DFT results

Crystal, Case, Theory, Remark, Result
amorphous HfO2 with 6.7 OH per nm², "reaction APTES → Si(OEt)2(C3H8N)* + OEt* (with further changes of bonds; APTES = (3-aminopropyl)triethoxysilane), 1.19 nm² cell", ωB97M-V//r²SCAN+rVV10, not checked against measurements; one patch of a glass that a learned potential made; other bonds change too, reaction energy from the separated reactants to the adsorbed products -2.66 eV
"hydroxylated monoclinic ZrO2(-111), with 4.5 bridging OH per nm²", "reaction O-H* + Mo(NMe2)4 → O-Mo(NMe2)3* + HNMe2 (Mo(NMe2)4 = tetrakis(dimethylamido)molybdenum), 1.33 nm² cell", r²SCAN+rVV10, not checked against measurements, "reaction energy from the separated reactants to the separated products -1.44 eV; overall reaction energy, separated reactants to separated products (annealed surface) -1.67 eV"
Pt(111) bearing 0.9 terrace Br per nm², "etch step *PtBr + *Br → PtBr2(g) (the Pt is an adatom, and takes Br from the terrace), surface area of 1.07 nm² per cell", rev-vdW-DF2//r²SCAN+rVV10, not checked against measurements; its electronic state is in doubt; the open-shell product is less sure, overall reaction energy to the desorbed products 3.34 eV; energy to desorb the gaseous product 3.55 eV
elementary step CH3CCH3* + * → CH3CCH2* + H* on W(110), -, r²SCAN+rVV10//rev-vdW-DF2, not checked against measurements, energy of reaction with all species adsorbed separately -1.30 eV
Mo(NH)Br2* dissociation to MoBr2* + NH* on β-Mo2N(001) (Mo/N termination), -, optB88-vdW//rev-vdW-DF2, this method puts whole depositions too far uphill, energy of reaction with all species adsorbed separately -0.24 eV
*MoF5 + *H → *MoF4 + *HF on Mo(110), -, r²SCAN+rVV10//rev-vdW-DF2, this method puts whole depositions too far uphill, energy of reaction with all species adsorbed separately 1.27 eV
elementary step CH3CH2CH2CH2* → CH3CH2CH2CH* + H* on the Ru/Si-terminated (110) surface of RuSi in the CsCl structure type, -, optB88-vdW//rev-vdW-DF2, not checked against measurements, energy of reaction with all species adsorbed separately 0.54 eV
reaction Al(CH3CH(CH2)CH3)(acac)* → Al(CH3CH(CH2)CH3)* + acac* on Al-terminated RuAl(100), acac: acetylacetonate, r²SCAN+rVV10//rev-vdW-DF2, this method puts whole depositions too far uphill, energy of reaction with all species adsorbed separately 2.46 eV
formation of surface-bound ethylcyclopentadienyl and SiI from adsorbed cyclo[C(CH2CH3)(SiI)CHCHCHCH] on the mixed Ni–Si termination of NiSi(111), -, optB88-vdW//rev-vdW-DF2, not checked against measurements, energy of reaction with all species adsorbed separately -1.00 eV
the reaction CH2C(C)CCHCHC* → CCHCHC* + CH2CC* on Ru(0001), -, RPBE//rev-vdW-DF2, not checked against measurements, energy of reaction with all species adsorbed separately -0.40 eV
*C2H4 → *CH2CH + *H on C54-TiSi2(111) (Si-terminated), -, r²SCAN+rVV10//rev-vdW-DF2, not checked against measurements, energy of reaction with all species adsorbed separately 0.02 eV
breakdown of Ir(CH2CHCH2)(CH2CHCH) already adsorbed on iridium (111) into Ir(CH2CHCH2)* and CH2CHCH*, -, r²SCAN+rVV10//rev-vdW-DF2, this method puts whole depositions too far uphill, energy of reaction with all species adsorbed separately 0.10 eV